Q: What does HSE06-D3(BJ)//r2SCAN+rVV10 give for HfCl4 adsorbed on a full inhibitor layer of butyl(dimethylamino)dimethylsilane (bound by SiMe2(nBu)(NMe2) + H* → SiC6H15* + C2H7N; 2.5 per nm²), less one molecule per cell, on a-HfO₂ with a surface OH coverage of 6.7 per nm² (1.19 nm² periodic slab model) (remark: not checked against measurements; includes a rearrangement of the surface; one patch of a glass that a learned potential made)?
A: The E_ads of the molecule (negative = bound) is -1.74 eV.